Computed values

Sc8Si (I4/mmm)
functional: MACE-MPA-0 (machine-learned potential)
lowest optical phonon at the zone centre (negative if imaginary): 88.88 cm⁻¹

GeSe3 (P21/m, #11), (001)-plane biaxial strain: -0.8%
functional: r2SCAN+rVV10
volume: 24.4 Å³ per atom

KBaHgBi (F-43m, #216)
functional: WC
electron effective mass: 0.16 electron masses

CoPt6Sn (P4/mmm, #123)
functional: LDA
magnetic moment: 0.41 μB per atom

CsFeF6 (R-3, #148)
functional: PET-OMat-S (machine-learned potential)
remark: without LO-TO splitting
highest zone-center phonon: 614 cm⁻¹

mercurous azide (HgN3) (P21/c, #14)
functional: HSE06+D3
volume: 17.3 Å³ per atom

Pb2Hf2ZrO8 (C2/m), at 15 GPa
functional: HSE06+BSE
reflectance at 589 nm: 16.86 %
refractive index at 589 nm: 2.393

ordered In0.8Ga0.2Sb (I-4, #82)
functional: SevenNet-l3i5+D3(BJ) (machine-learned potential)
elastic constant C44: 16.00 GPa
Poisson's ratio (Hill average): 0.361
Vickers hardness (empirical estimate): 1.933 GPa
longitudinal speed of sound in a polycrystal: 3.242 km/s
transverse speed of sound in a polycrystal: 1.510 km/s
elastic Debye temperature: 156.8 K

CdYPd5AsP (P4mm)
functional: MACE-MPA-0 (machine-learned potential)
remark: without LO-TO splitting
highest zone-center phonon: 298 cm⁻¹

MgSnBr6 (P312, #149)
functional: r²SCAN
electron effective mass: 0.26 electron masses

monoclinic CaGe2O5, (100)-plane biaxial strain: +1.2%
functional: r²SCAN
energy relative to the unstrained cell: 2.992 meV/atom
mean in-plane stress, positive in tension: 3.867 GPa

ordered Cr2Al0.5Ga0.5 (Cmmm, #65)
functional: PBEsol
formation energy: -0.09 eV per atom

Ba2BiNbO6 (C2/m)
functional: SevenNet-0+D3(BJ) (machine-learned potential)
volume: 16.0 Å³ per atom

Nb2SnVS8 (Pmm2, #25)
functional: rVV10
density of states within about 0.4 eV of the Fermi level: 0.468 states/eV per atom
largest spin moment on one atom: 1.054 μB

tetragonal rutile tin dioxide, ε_biax = +3% in the (100) plane, all other strains zero
functional: HSE06
calculated smallest direct gap: 2.179 eV
mean in-plane stress, positive in tension: 13.41 GPa
experimental value: unstrained SnO2 (P42/mnm): band gap 3.5 eV (approximate)

Ag6AsPS8 (Pm)
functional: r²SCAN
formation energy: -0.22 eV per atom

Zn8Pb (I4/mmm, #139)
functional: PBEsol
density of states within about 0.2 eV of the Fermi level: 0.286 states/eV per atom

Sb4SSe5 (C2/m)
functional: PET-OMat-S (machine-learned potential)
remark: without LO-TO splitting
highest zone-center phonon: 210 cm⁻¹

ZrTi3V8N4 (I4mm)
functional: r²SCAN
volume: 12.1 Å³ per atom

C2Cl4N3P (Cmcm, #63), (010)-plane biaxial strain: -1.5%
functional: HISS
calculated smallest direct gap: 5.480 eV

MgZr4N5 (Immm, #71)
functional: BEEF-vdW
volume: 11.9 Å³ per atom

Pb3SeTe2 (Immm, #71)
functional: PBEsol
calculated smallest direct gap: 0.399 eV

HfTi2Mo2N5 (R3m)
functional: SevenNet-l3i5 (machine-learned potential)
formation energy: -1.12 eV per atom

GaAl3P3Bi (R3m, #160)
functional: PBEsol
elastic constant C33: 129.6 GPa
elastic constant C44: 32.56 GPa
Poisson's ratio (Hill average): 0.277
longitudinal speed of sound in a polycrystal: 5.412 km/s
transverse speed of sound in a polycrystal: 3.006 km/s
elastic Debye temperature: 351.5 K